{"compound": "hydroxylated monoclinic HfO2(-111), with 2.3 terminal OH and 2.3 bridging OH per nm²", "system": "surface O atom (bonded to 3 Hf, and to Zr of the adsorbate; 1.4 Å below the adsorbate-free surface's top heavy atom) beside the adsorbed product of the step O-H* + O-Zr(NMe2)3* → (O)2Zr(NMe2)2* + HNMe2 (earlier: Zr(NMe2)4 binds at O-H and loses NMe2 as HNMe2), coverage 0.76 per nm²", "method": "r²SCAN+rVV10", "remark": "the product may have lower forms", "min. O-Hf bond distance [Å]": 2.08, "d_max(O–Hf) [Å]": 2.28, "O–Zr bond length to the adsorbate [Å]": 2.59}